Computed values

monoclinic Ba2Sr6Ti5Re3O24 (C2/m, No. 12) | r2SCAN+U | total magnetic moment per atom: 0.00 μ_B/atom
trigonal K2NaMnH6 (P-3m1, No. 164) | r²SCAN (remark: the magnetic order is undecided) | total magnetic moment per atom: 0.00 μ_B/atom
orthorhombic Cs2BaTe2 (Ibam, No. 72) | r2SCAN+rVV10 | total magnetic moment per atom: 0.00 μ_B/atom
tetragonal tellurium dioxide (I-42d, No. 122) | r2SCAN+D4 | total magnetic moment per atom: 0.00 μ_B/atom
cubic Ba3RhAs3 (F-43m, No. 216) | r²SCAN (remark: the magnetic order is undecided) | total magnetic moment per atom: 0.07 μ_B/atom
tetragonal Mn2CoSi (P4/nmm, No. 129) | r²SCAN | total magnetic moment per atom: 0.31 μ_B/atom
tetragonal Ho2CuO4 (I4/mmm, No. 139) | r²SCAN (remark: 4f moments left out) | total magnetic moment per atom: 0.00 μ_B/atom
tetragonal GaCrMoTe4 (P4/nmm, No. 129) | r2SCAN+rVV10 (remark: the magnetic order is undecided) | total magnetic moment per atom: 0.00 μ_B/atom
trigonal InTaF8 (P-3, No. 147) | r2SCAN+rVV10 | total magnetic moment per atom: 0.00 μ_B/atom
tetragonal Co4Sn (I4/m, No. 87) | r²SCAN | total magnetic moment per atom: 1.34 μ_B/atom
orthorhombic KBaBi2MnFe3O10 (Imm2, No. 44) | r²SCAN | total magnetic moment per atom: 0.00 μ_B/atom
orthorhombic Cu2HfRuS5 (Pnma, No. 62) | r2SCAN+rVV10 | total magnetic moment per atom: 0.00 μ_B/atom
Sc6Ge (Pbcm) | r²SCAN | total magnetic moment per atom: 0.00 μ_B/atom
orthorhombic Mo4Si (Pnnm, No. 58) | r²SCAN | total magnetic moment per atom: 0.00 μ_B/atom
SrCd2O3 (P-3m1) | r²SCAN | total magnetic moment per atom: 0.00 μ_B/atom
monoclinic Ba2CaY2C3 (C2/m, No. 12) | r²SCAN | total magnetic moment per atom: 0.00 μ_B/atom
orthorhombic Zn4TiO5 (Cmc21, No. 36) | r2SCAN+U | total magnetic moment per atom: 0.00 μ_B/atom
monoclinic Zn4O2NF (P21/m, No. 11) | r²SCAN | total magnetic moment per atom: 0.00 μ_B/atom
SrMgMn2O3Te (I4mm) | r²SCAN | total magnetic moment per atom: 0.00 μ_B/atom
tetragonal Ru2OsO6 (P42/mnm, No. 136) | r²SCAN | total magnetic moment per atom: 0.00 μ_B/atom
monoclinic La2PdSiO6 (C2/m, No. 12) | r²SCAN | total magnetic moment per atom: 0.00 μ_B/atom
α-iron(III) oxide | HSE06+D3 | total magnetic moment per atom: 0.00 μ_B/atom; vs measured: saturation moment per atom = 0.002 μB (α (hematite), in a saturating field, along perpendicular to [111], weak ferromagnetic moment of canted antiferromagnet)
monoclinic Mg2O (P21/m, No. 11) | r²SCAN | total magnetic moment per atom: 0.00 μ_B/atom
orthorhombic Mn3AlB4 (Pmmm, No. 47) | r²SCAN | total magnetic moment per atom: 0.00 μ_B/atom
monoclinic Fe2MoO6 (C2/c, No. 15) | r2SCAN+U | total magnetic moment per atom: 0.00 μ_B/atom
monoclinic CdAlGeAs3 (Cc, No. 9) | r2SCAN+rVV10 | total magnetic moment per atom: 0.00 μ_B/atom
tetragonal Ti2V5Al (P4/mmm, No. 123) | GGA-PBEsol | total magnetic moment per atom: 0.00 μ_B/atom
monoclinic AgCO2F2 (P21/c, No. 14) | r²SCAN | total magnetic moment per atom: 0.00 μ_B/atom
triclinic ZnTiSb2O6 (P-1, No. 2) | r2SCAN+rVV10 | total magnetic moment per atom: 0.00 μ_B/atom
orthorhombic Be3WN4 (Pmn21, No. 31) | r²SCAN | total magnetic moment per atom: 0.00 μ_B/atom
triclinic Sn7Ge3 (P1, No. 1) | r²SCAN | total magnetic moment per atom: 0.00 μ_B/atom
Sr2MgMn2P2O2 (I4/mmm) | r²SCAN | total magnetic moment per atom: 0.00 μ_B/atom